Calculated properties

Within DFT-PBEsol, MgSe2Zn (P3m1) (+4.5% [0001] uniaxial strain, lateral dimensions fixed) is found to have an electron effective mass of 0.12 m_e.

Within QSGW, aluminum orthotantalate (Cmcm) is found to have a theoretical smallest direct gap of 7.662 eV.

selenium monosulfide (P1) was studied in PBEsol+D3(BJ) (remark: doubtful), where its hole mass (harmonic mean over directions) equals 0.784 m_e.

Within hybrid DFT (HSE06), La2O6ScY (P-6m2) (-1% uniaxial strain parallel to [0001]) is found to have a volume of 19.4 Å³/atom.

CdClI (P21/m) (+1.2% uniaxial strain parallel to [001]) was studied in GLLB-SC, where its theoretical band gap equals 3.87 eV.

Br2CuFeI2 (P1) was studied in WC, where its theoretical band gap equals 0.53 eV.

Within AM05, Br2O6Sr (C2/c) (at the lattice parameters of BaO6Br2) (remark: doubtful) is found to have an electron effective mass of 1.34 m_e.

Ba2O8P2Sr (R-3m) was studied in hybrid DFT (HSE06), where its density equals 4.959 g/cm³, its mean distance to the nearest neighbour equals 1.775 Å, its lattice constant a equals 5.557 Å, its lattice constant c equals 20.75 Å and its mean distance from the P site to its 4 nearest neighbours equals 1.540 Å.

Cd7Se3Te4 (R3m) was studied in Stillinger-Weber (force field), where its shear modulus (Hill average) equals 23.58 GPa, its Young's modulus (Hill average) equals 60.58 GPa, its elastic constant C11 equals 80.33 GPa, its elastic constant C12 equals 31.34 GPa, its elastic constant C13 equals 28.49 GPa and its elastic constant C33 equals 84.16 GPa.

Within DFT-PBEsol, Ir4Mn5 (I4/mmm) (under an applied pressure of 6 GPa) (remark: not the ground state; doubtful: the run may have ended in a false, metastable or unconverged electronic or spin state) is found to have a change in volume of -6.162 %.

CNNb2Ti2 (P3m1) was studied in PET-OMAD-S (machine-learned potential), where its elastic constant C44 equals 24.28 GPa, its Poisson's ratio (Hill average) equals 0.382, its longitudinal speed of sound in a polycrystal equals 5.893 km/s, its transverse speed of sound in a polycrystal equals 2.576 km/s and its elastic Debye temperature equals 367.6 K.

Within DFT (r2SCAN), HfO14Y4Zr3 (R-3m) ((0001) in-plane biaxial strain of +1.5%) is found to have a theoretical smallest direct gap of 3.522 eV.

Within PET-OMat-S (machine-learned potential), CoRh2W (Ama2) is found to have a volume of 13.5 Å³/atom.

Cr3CuPt4 (P4/mmm) was studied in DFT (LDA) (remark: not the ground state), where its density of states within about 0.2 eV of the Fermi level equals 1.058 states/eV per atom and its spin polarisation near the Fermi level equals 13.35 %.

CsErO2 (R-3m) was studied in DFT-PBEsol, where its magnetic moment equals 0.75 μB/atom.

Within DFT (r2SCAN), Br4K2Pb (C2/m) is found to have a volume of 36.1 Å³/atom.

Na2CrO4 (R-3) (-0.5% biaxial strain in the (0001) plane) was studied in DFT-PBEsol (remark: without LO-TO splitting), where its highest zone-center phonon equals 958 cm-1.

Within rMS-RPBEl, CuLa2Pd3Si4 (P-4m2) (remark: doubtful: it includes the strain energy of another functional's geometry) is found to have a formation energy of -0.84 eV/atom.

Within DFT (r2SCAN), Ag2AuSb4 (C2/m) (-0.5% biaxial strain in the (001) plane) is found to have a lattice constant a of 7.773 Å, a lattice constant b of 4.534 Å, a lattice constant c of 10.20 Å, a density of 8.538 g/cm³, a mean distance to the nearest neighbour of 2.848 Å and a shortest distance from Au to its first shell of neighbours of 2.818 Å.

Within DFT (r2SCAN), Pb3Sn3SSe5 (P3m1) (remark: doubtful: the gap is so narrow that the bands may be inverted) is found to have an electron effective mass of 0.23 m_e.

Within DFT-PBEsol, Ba10N4S3Se (P1) is found to have an electron effective mass of 0.36 m_e.

Within DFT-PBEsol, CdCuO4Zn2 (P2/m) (under an applied pressure of 8 GPa) is found to have a density of states within about 0.2 eV of the Fermi level of 0.452 states/eV per atom.

Mg2SSe (P-4m2) (-3% uniaxial strain parallel to [100]) was studied in DFT-PBEsol, where its volume equals 24.0 Å³/atom.

H2La2STe (P-3m1) (+3% uniaxial strain parallel to [1-100]) was studied in hybrid DFT (HSE06), where its theoretical band gap equals 2.48 eV.

Within PET-MAD-S 1.6 (machine-learned potential), LuSbY (P4/nmm) (at the lattice parameters of YScSb) is found to have a shear modulus (Hill average) of 36.62 GPa, a Young's modulus (Hill average) of 94.53 GPa, an elastic constant C11 of 100.7 GPa, an elastic constant C12 of 74.85 GPa, an elastic constant C13 of 39.25 GPa and an elastic constant C33 of 173.5 GPa.

BaGeO8S2 (R-3m) was studied in DFT-PBEsol, where its hole mass (harmonic mean over directions) equals 1.699 m_e.

Within rSCAN, AgPdSn (F-43m) is found to have a density of states within about 0.2 eV of the Fermi level of 0.416 states/eV per atom and a mean Fermi velocity of 10.64 10⁵ m/s.

FeHf3 (Cmcm) ((001) in-plane biaxial strain of +3%, no out-of-plane cell relaxation) was studied in DFT (r2SCAN), where its mean distance to the nearest neighbour equals 2.592 Å, its shortest distance from Hf to its first shell of neighbours equals 2.577 Å and its longest distance from Hf to its first shell of neighbours equals 2.637 Å.

Within hybrid DFT (HSE06), BaCdBiF (P4/nmm) is found to have a theoretical band gap of 0.80 eV.

Within DFT (r2SCAN), alpha-MnMoO4-type CrVO4 (C2/m) (at 4.5 GPa) is found to have a largest spin moment on one atom of 2.757 μB. In the lab, CrVO4 (CrVO4 type, Cmcm) at ambient pressure shows an ordered moment of 2.1 μB (for Cr, neutron diffraction).

Ga2In2La2O (I4/mmm) was studied in hybrid DFT (HSE06), where its formation energy equals -0.88 eV/atom.

S2Sb (C2/m) (C2 starting geometry) was studied in HSE06+D3(BJ), where its theoretical smallest direct gap equals 2.086 eV.